Calculated properties

r²SCAN gives an O atom (bonded to 2 In and 2 Ga; 3.22 Å from the defect) at an O vacancy holding one H (charge +1; as H on metal; the missing O was bonded to 2 In and 1 Ga; nearest metals Ga at 1.9 Å, In at 2.3 Å, In at 2.6 Å, In at 3.2 Å and In at 3.4 Å) in amorphous In-Ga oxide (In:Ga = 2:1) (remark: not checked against measurements; a learned potential made the glass; without the cell's charged background, about 0.2 eV higher per unit of positive charge; with the core hole its sign may differ) an initial-state ΔBE(O 1s) vs. the O mean in the defect-free film of 0.44 eV and a change in the atom's initial-state O 1s binding energy on introducing the defect of 0.05 eV.